At the PBEsol ΔSCF on r2SCAN geometries level, a Zn–Sn defect pair (Zn_Ga–Sn_Ga) in GaInO4Zn in P2/m (Ga and Zn ordered in rows, charge 0, atom: Zn with 5 O at 1.97 to 2.38 Å, part of the defect) (remark: such values missed their lab check, which had only other elements) shows a Zn 2p core-electron binding energy shift (ΔCEBE) relative to the pristine lattice of -0.05 eV.